Simulation summary

formula; symmetry; case; functional; electron affinity [eV]
Ba2O6SrTe; No. 148; (0001) surface plane, terminated by a half layer of Sr, with Ba beneath, from the bulk band edges; HSE; -1.17
Ag2ZnSiO4; Pc; (011) surface, ending in half a plane of Ag over ZnO, from the bulk band edges; HSE; 4.96
GaNiTa; No. 216; (110) surface plane, terminated by a half layer of GaNiTa, with GaNiTa beneath, from the bulk band edges; HSE; 4.09
Bi2O7Y2; No. 4; (101) surface plane, terminated by 3 O, with Bi, BiO2, BiO, YO2, BiO, Y, YO2 and YO3 beneath, from the bulk band edges; HSE; 3.94
CdMg2S4Zn; No. 121; (101) surface plane, terminated by a half layer of S, with Mg beneath, from the bulk band edges; r²SCAN; 3.79
calcium gluconate; No. 5; (001) surface plane, H-terminated, with O beneath, from the bulk band edges; r2SCAN+rVV10; 0.86
double perovskite La2MgO6Pt; -; (001) surface plane, terminated by a half layer of La2O2, with 2 O beneath, from the bulk band edges; r²SCAN; 1.14
Zn2FeAl3O8; R-3m; (01-12) surface, ending in half a plane of Al2O4 over Zn, from the bulk band edges; r2SCAN+U; 3.99